Computed values

TcSb2(110) (space group Pnnm, orthorhombic) by DFT-r2SCAN => γ_surf 0.79 J/m2